atomic I on the mixed Al/Ni-terminated NiAl(110) surface was studied in rev-vdW-DF2, where its nearest surface Ni distance from adsorbate I equals 2.68 angstrom and its nearest surface Al distance from adsorbate I equals 3.00 angstrom.